Within HSEsol, P4Se2S3 (C2/c, monoclinic) is found to have an onset of strong absorption (10 per μm) of 2.078 eV, a reflectance at 589 nm of 32.58 %, a refractive index at 589 nm of 3.573, a refractive index at 193 nm of 2.341 and an extinction coefficient at 193 nm of 1.576. Within N12-SX, CN2OSe2 (P212121, orthorhombic) is found to have an onset of strong absorption (10 per μm) of 2.415 eV, a reflectance at 589 nm of 21.40 %, a refractive index at 589 nm of 2.722, an extinction coefficient at 589 nm of 0.011, a refractive index at 193 nm of 1.728 and an extinction coefficient at 193 nm of 1.131. Within HISS, InTe-I is found to have an onset of strong absorption (10 per μm) of 2.013 eV, a reflectance at 589 nm of 39.31 %, a refractive index at 589 nm of 4.296, an extinction coefficient at 589 nm of 0.518, a refractive index at 193 nm of 1.168 and an extinction coefficient at 193 nm of 2.234. Pb2SnZnSe4 (Pm, monoclinic) (keeping the Pb2SnZnS4 lattice) was studied in r²SCAN, where its onset of strong absorption (10 per μm) equals 2.046 eV, its reflectance at 589 nm equals 36.54 %, its refractive index at 589 nm equals 3.981, its extinction coefficient at 589 nm equals 0.530, its refractive index at 193 nm equals 1.405 and its extinction coefficient at 193 nm equals 1.999.